DFT results

| formula | case | functional | remark | result |
|---|---|---|---|---|
| P-for-Si substitution at the coincidence interface of TiN(001) on tetragonal MoSi2(110) | solute at an Si site, 1.4 Å from the interface plane, 1.06 nm² of interface per solute atom, matching 6:12 surface unit cells, rotated 1.7°, TiN at 2.7% and -3.8% strain | DFT-r2SCAN | not checked against measurements; an idealized interface, with no sites tried inside the TiN | solute segregation energy, referenced to a substitutional site in bulk MoSi2 (negative values favour segregation) -0.66 eV |
| substitutional Si on a Mo site at the tetragonal MoSi2(110)/bilayer-graphene coincidence interface | one antisite atom every 0.71 nm², supercell of 4:13 surface cells, 13.9° in-plane rotation, 2.1% and 1.8% strain on the graphene side | RPBE+D4 | not checked against measurements; an idealized interface, with no sites tried inside the graphene | lowest segregation energy, referenced to a substitutional site in bulk MoSi2 (negative values favour segregation) -3.83 eV |
| Mn replacing Si at the (211) twin in C11b-structured MoSi2 | Si-site substitution at the loosest site, GB area per solute 0.85 nm² | DFT-r2SCAN | not checked against measurements | solute segregation energy, referenced to a substitutional site in bulk MoSi2 (negative values favour segregation) -1.44 eV |